Computed values

Compound  Theory  EST(h⁺) [eV]  STH level depth [eV]
Ruddlesden–Popper Ba3Zr2O7  r2SCAN  0.53  1.59